Simulation summary

C$_{13}$H$_{17}$N$_5$OS$_2$Zn (space group No. 2) was studied in r2SCAN+rVV10, where its energy above hull (E$_{hull}$) equals 204 meV per atom, its cohesive energy E$_c$ equals 4.61 eV atom⁻¹ and its calculated density equals 1.62 g/cc.